{"formula": "fcc Cu symmetric tilt Σ5 (310)/[001] GB with Ti solute", "case": "substitutional at a Cu site 2.7 Å from the GB plane, one solute per 0.81 nm²", "xc": "r2SCAN", "remark": "this method missed its lab check", "E_seg relative to a substitutional site in bulk Cu (negative if bound) [eV]": -0.16}